First-principles data

formula & symmetry & system & theory & remark & result \\
\hline
Ba2ZrTiO6 & #123 & -1.5% equibiaxial strain in (001) & PET-OMAD-S+D3(BJ) (machine-learned potential) & - & mean atomic volume 13.1 Å^3/atom \\
Ga6Al2TeSe7 & #156 & +0.5% equibiaxial strain in (10-10) & PBE+D3(BJ) & - & mean atomic volume 25.4 Å^3/atom \\
SrCdSn2 & #38 & - & PET-MAD-S 1.6 (machine-learned potential) & without LO-TO splitting & highest optical phonon frequency at Γ 171 1/cm \\
BiSb3Se6 & - & nanosheet & RPBE & - & enthalpy of formation -0.26 eV/atom \\
Hf2ZrTiO8 & #111 & +1.5% uniaxial strain parallel to [100] & DFT-r2SCAN & - & calculated smallest direct gap 3.898 eV \\
ZnSnN2 & Ima2 & - & DFT-r2SCAN & - & lattice parameter a 5.811 Å; lattice parameter b 8.183 Å; length of lattice vector c 5.695 Å; density ρ 5.202 g/cc; mean nearest-neighbour distance 1.971 Å; shortest Sn nearest-neighbor distance 2.008 Å \\
BiSbTe3 & Pmc21 & - & DFT-PBE & - & lattice parameter a 4.345 Å; lattice parameter b 12.10 Å; length of lattice vector c 14.05 Å; density ρ 6.418 g/cc; mean nearest-neighbour distance 2.955 Å \\
TaNbC2 & #187 & -2.4% equibiaxial strain in (11-20) & DFT-PBE & - & perpendicular strain ε⊥ along the (11-20) normal 1.562 % \\